Simulation summary

We ran DFT-r2SCAN on AgCuGa2Te2Se2 in C2, #5 and found that its bulk modulus B0 is 56 GPa. We ran MACE-MPA-0 (machine-learned potential) on Sc5Al3N8 in R-3m, #166 and found that its bulk modulus B0 is 217 GPa.